First-principles data

rev-vdW-DF2 gives the reaction 1/2 [RhCl(PF3)2]2(g) + 1/6 SiH4(g) → Rh(s) + 2 PF3(g) + 1/6 SiCl2(g) + 2/3 HCl(g) (remark: this method missed its lab check, putting depositions too far uphill) an electronic reaction energy ΔEr of 1.02 eV, a thermodynamic driving force as ΔG of reaction at 200 °C, each gas at 1 bar of -0.77 eV, a thermodynamic driving force as ΔG of reaction at 300 °C, each gas at 1 bar of -1.11 eV and a thermodynamic driving force as ΔG of reaction at 400 °C, each gas at 1 bar of -1.44 eV. RPBE//rev-vdW-DF2 gives the reaction 4 MoOCl3(g) + 8 HCOOH(g) → Mo(s) + 3 MoCl4(g) + 8 CO2(g) + 4 H2(g) + 4 H2O(g) (remark: this method missed its lab check, putting depositions too far uphill) an electronic reaction energy ΔEr of -0.43 eV, a thermodynamic driving force as ΔG of reaction at 200 °C, each gas at 1 bar of -4.71 eV, a thermodynamic driving force as ΔG of reaction at 300 °C, each gas at 1 bar of -5.43 eV and a thermodynamic driving force as ΔG of reaction at 400 °C, each gas at 1 bar of -6.16 eV. r2SCAN+rVV10//rev-vdW-DF2 predicts that the reaction MoO2Cl2(g) + 5 SiH2I2(g) → MoSi2(s) + SiCl2(g) + 2 SiO(g) + 5 H2(g) + 10 I(g) (remark: this method missed its lab check, putting depositions too far uphill) has an electronic reaction energy ΔEr of 20.02 eV, a thermodynamic driving force as ΔG of reaction at 200 °C, each gas at 1 bar of 13.74 eV, a thermodynamic driving force as ΔG of reaction at 300 °C, each gas at 1 bar of 12.47 eV and a thermodynamic driving force as ΔG of reaction at 400 °C, each gas at 1 bar of 11.21 eV. r2SCAN+rVV10//rev-vdW-DF2 predicts that the reaction Ru(dmbd)(CO)3(g) + 6 (CH3)2NNH2(g) → Ru(s) + 6 CH3NCH2(g) + 6 HCN(g) + 3 CO(g) + 11 H2(g) (dmbd: 2,3-dimethylbutadiene) (remark: this method missed its lab check, putting depositions too far uphill) has an electronic reaction energy ΔEr of 16.51 eV, a thermodynamic driving force as ΔG of reaction at 200 °C, each gas at 1 bar of 0.20 eV, a thermodynamic driving force as ΔG of reaction at 300 °C, each gas at 1 bar of -2.51 eV and a thermodynamic driving force as ΔG of reaction at 400 °C, each gas at 1 bar of -5.25 eV. RPBE//rev-vdW-DF2 gives the reaction Al(CH3CH(CH2)CH3)3(g) + Rh(acac)(CO)2(g) → RhAl(s) + CH3CCC(CH3)O(g) + 3 CH3C(CH2)CH3(g) + 2 CO(g) + H2(g) + H2O(g) (acac: acetylacetonate) (remark: this method missed its lab check, putting depositions too far uphill) an electronic reaction energy ΔEr of 2.17 eV, a thermodynamic driving force as ΔG of reaction at 200 °C, each gas at 1 bar of -2.83 eV, a thermodynamic driving force as ΔG of reaction at 300 °C, each gas at 1 bar of -3.76 eV and a thermodynamic driving force as ΔG of reaction at 400 °C, each gas at 1 bar of -4.68 eV. RPBE//rev-vdW-DF2 predicts that the reaction Ni(CH2CHCH2)Cp(g) + 15/4 Al(CH3)3(g) → NiAl(s) + 11/4 Al(CH3)2Cp(g) + 27/4 H2(g) (remark: this method missed its lab check, putting depositions too far uphill) has an electronic reaction energy ΔEr of 1.68 eV, a thermodynamic driving force as ΔG of reaction at 200 °C, each gas at 1 bar of -1.17 eV, a thermodynamic driving force as ΔG of reaction at 300 °C, each gas at 1 bar of -1.56 eV and a thermodynamic driving force as ΔG of reaction at 400 °C, each gas at 1 bar of -1.97 eV. optB88-vdW//rev-vdW-DF2 gives the reaction Al(N(CH3)2)3(g) + IrF6(g) + 3/2 H2(g) → IrAl(s) + 3 CH3NCH2(g) + 6 HF(g) (remark: this method missed its lab check, putting depositions too far uphill) an electronic reaction energy ΔEr of -2.97 eV, a thermodynamic driving force as ΔG of reaction at 200 °C, each gas at 1 bar of -7.19 eV, a thermodynamic driving force as ΔG of reaction at 300 °C, each gas at 1 bar of -8.03 eV and a thermodynamic driving force as ΔG of reaction at 400 °C, each gas at 1 bar of -8.87 eV. rev-vdW-DF2 predicts that the reaction Ni(Me-amd)2(g) + 2/3 Si3H8(g) → NiSi2(s) + HMe-amd(g) + CH3NCCH2(g) + CH2NH(g) + 8/3 H2(g) (HMe-amd: N,N'-dimethylacetamidine, Me-amd: N,N'-dimethylacetamidinate) (remark: this method missed its lab check, putting depositions too far uphill) has an electronic reaction energy ΔEr of 0.08 eV, a thermodynamic driving force as ΔG of reaction at 200 °C, each gas at 1 bar of -2.62 eV, a thermodynamic driving force as ΔG of reaction at 300 °C, each gas at 1 bar of -3.12 eV and a thermodynamic driving force as ΔG of reaction at 400 °C, each gas at 1 bar of -3.63 eV. rev-vdW-DF2 predicts that the reaction Pt(acac)2(g) + SiH4(g) → PtSi(s) + 2 CH3C(O)CHCCH2(g) + H2(g) + 2 H2O(g) (acac: acetylacetonate) (remark: this method missed its lab check, putting depositions too far uphill) has an electronic reaction energy ΔEr of 0.79 eV, a thermodynamic driving force as ΔG of reaction at 200 °C, each gas at 1 bar of -1.84 eV, a thermodynamic driving force as ΔG of reaction at 300 °C, each gas at 1 bar of -2.35 eV and a thermodynamic driving force as ΔG of reaction at 400 °C, each gas at 1 bar of -2.87 eV. r2SCAN+rVV10//rev-vdW-DF2 predicts that the reaction 7 Al(CH3CH(CH2)CH3)3(g) + Ti(CH3)2Cp2(g) → Al3Ti(s) + 2 Al(CH3CH(CH2)CH3)2(CH3)(g) + 2 AlCp(g) + 17 CH3C(CH2)CH3(g) + 17/2 H2(g) (remark: this method missed its lab check, putting depositions too far uphill) has an electronic reaction energy ΔEr of 15.70 eV, a thermodynamic driving force as ΔG of reaction at 200 °C, each gas at 1 bar of -2.31 eV, a thermodynamic driving force as ΔG of reaction at 300 °C, each gas at 1 bar of -5.52 eV and a thermodynamic driving force as ΔG of reaction at 400 °C, each gas at 1 bar of -8.74 eV. RPBE//rev-vdW-DF2 predicts that the reaction TiCl4(g) + 2 SiCl4(g) + 6 H2(g) → TiSi2(s) + 12 HCl(g) (remark: this method missed its lab check, putting depositions too far uphill) has an electronic reaction energy ΔEr of 8.60 eV, a thermodynamic driving force as ΔG of reaction at 200 °C, each gas at 1 bar of 6.33 eV, a thermodynamic driving force as ΔG of reaction at 300 °C, each gas at 1 bar of 5.85 eV and a thermodynamic driving force as ΔG of reaction at 400 °C, each gas at 1 bar of 5.38 eV. r2SCAN+rVV10//rev-vdW-DF2 predicts that the reaction Al(CH3CH(CH2)CH3)3(g) + Co(EtCp)2(g) → CoAl(s) + 2 cyclo[C(CHCH3)CHCHCHCH](g) + CH3CH(CH3)CH3(g) + 2 CH3C(CH2)CH3(g) + 3/2 H2(g) (remark: this method missed its lab check, putting depositions too far uphill) has an electronic reaction energy ΔEr of 2.09 eV, a thermodynamic driving force as ΔG of reaction at 200 °C, each gas at 1 bar of -1.58 eV, a thermodynamic driving force as ΔG of reaction at 300 °C, each gas at 1 bar of -2.25 eV and a thermodynamic driving force as ΔG of reaction at 400 °C, each gas at 1 bar of -2.91 eV. r2SCAN+rVV10//rev-vdW-DF2 predicts that the reaction 3/2 Mo(s) + O3(g) → 3/2 MoO2(s) (remark: not checked against measurements) has an electronic reaction energy ΔEr of -11.53 eV, a thermodynamic driving force as ΔG of reaction at 200 °C, each gas at 1 bar of -10.45 eV, a thermodynamic driving force as ΔG of reaction at 300 °C, each gas at 1 bar of -10.24 eV and a thermodynamic driving force as ΔG of reaction at 400 °C, each gas at 1 bar of -10.03 eV. optB88-vdW//rev-vdW-DF2 predicts that the reaction Ir(cod)Cp(g) + 5/4 CH3CH2OH(g) → Ir(s) + 13/8 cod(g) + 5/4 CH3CHO(g) (cod: 1,5-cyclooctadiene) (remark: this method missed its lab check, putting depositions too far uphill) has an electronic reaction energy ΔEr of -0.08 eV, a thermodynamic driving force as ΔG of reaction at 200 °C, each gas at 1 bar of -0.76 eV, a thermodynamic driving force as ΔG of reaction at 300 °C, each gas at 1 bar of -0.89 eV and a thermodynamic driving force as ΔG of reaction at 400 °C, each gas at 1 bar of -1.02 eV. optB88-vdW//rev-vdW-DF2 predicts that the reaction RuF5(g) + 7 [Al(CH3)2Cl]2(g) → RuAl2(s) + 5 Al(CH3)2F(g) + 7 Al(CH3)Cl2(g) + 11 CH3(g) (remark: this method missed its lab check, putting depositions too far uphill) has an electronic reaction energy ΔEr of 16.58 eV, a thermodynamic driving force as ΔG of reaction at 200 °C, each gas at 1 bar of 3.90 eV, a thermodynamic driving force as ΔG of reaction at 300 °C, each gas at 1 bar of 1.57 eV and a thermodynamic driving force as ΔG of reaction at 400 °C, each gas at 1 bar of -0.74 eV. rev-vdW-DF2 gives the net deposition reaction Co(CO)4 (g) + 2 SiH3N(CH3)2 (g) -> CoSi2 (s) + 2 CH3NCH2 (g) + 4 CO (g) + 4 H2 (g) (remark: this method missed its lab check, putting depositions too far uphill) an electronic reaction energy ΔEr of 3.54 eV, a thermodynamic driving force as ΔG of reaction at 200 °C, each gas at 1 bar of -1.25 eV, a thermodynamic driving force as ΔG of reaction at 300 °C, each gas at 1 bar of -2.11 eV and a thermodynamic driving force as ΔG of reaction at 400 °C, each gas at 1 bar of -2.97 eV.